HSE06 predicts that In₆P₂As₃Sb [P2/m, no. 10] has a density of states within about 0.4 eV of the Fermi level of 0.388 states/eV per atom.